Simulation summary

S (#221), at 1.5 GPa; PET-OMat-S (machine-learned potential); polycrystalline longitudinal sound velocity 6.183 km/s; v_t (polycrystal) 2.618 km/s; Debye temperature Θ_D from the average sound velocity 343.0 K; vs measured: S (Fddd) at ambient pressure: Debye temperature = 165 K (for 0 to 10 K)
Ga4Al3P4As3 (#44); r²SCAN; polycrystalline longitudinal sound velocity 6.188 km/s; v_t (polycrystal) 3.605 km/s; Debye temperature Θ_D from the average sound velocity 428.8 K
MnPtZn2 (I4/mmm), at 3 GPa; GGA-PBEsol; polycrystalline longitudinal sound velocity 4.742 km/s; v_t (polycrystal) 2.385 km/s; Debye temperature Θ_D from the average sound velocity 335.4 K
ZrFeCoGa (#216); PET-OMat-S (machine-learned potential); polycrystalline longitudinal sound velocity 5.833 km/s; v_t (polycrystal) 3.316 km/s; Debye temperature Θ_D from the average sound velocity 457.6 K
CrCo (#221); GGA-PBEsol (remark: doubtful); polycrystalline longitudinal sound velocity 6.918 km/s; v_t (polycrystal) 3.740 km/s; Debye temperature Θ_D from the average sound velocity 557.7 K
AuPbSb (#216), constrained to the AuSnSb lattice; PET-OMat-S (machine-learned potential); polycrystalline longitudinal sound velocity 2.971 km/s; v_t (polycrystal) 0.991 km/s; Debye temperature Θ_D from the average sound velocity 112.3 K
CoPt2Cu (#123); GGA-PBEsol; polycrystalline longitudinal sound velocity 4.812 km/s; v_t (polycrystal) 2.516 km/s; Debye temperature Θ_D from the average sound velocity 355.5 K
MnGeSb2O8 (#65); r²SCAN (remark: not the ground state); polycrystalline longitudinal sound velocity 7.265 km/s; v_t (polycrystal) 3.942 km/s; Debye temperature Θ_D from the average sound velocity 587.6 K